formula & space group & method & volume [Å³ per atom] \\
\hline
InAl2As3 & #44 & GFN1-xTB (tight binding) & 22.8 \\